When Hf at the (10-12)[1-210] symmetric tilt grain boundary of hcp Ru (0.69 nm² per solute atom) is calculated with r2SCAN (remark: this method missed its lab check), the lowest segregation energy, referenced to a substitutional site in bulk Ru (negative values favour segregation) is -0.87 eV.